1. Ta$_{2}$W$_{2}$C$_{3}$ (space group C2/m): MACE-MPA-0 (machine-learned potential) lowest ω$_{opt}$(Γ) (< 0 if imaginary) 88.16 1/cm
2. CoFeMn$_{8}$Ti$_{10}$ (space group I4/mmm): DFT (PBEsol) lowest ω$_{opt}$(Γ) (< 0 if imaginary) 57.94 1/cm